First-principles data

At the PBEsol level, B2 LiHg (remark: without LO-TO splitting) shows a highest optical phonon frequency at Γ of 275 1/cm.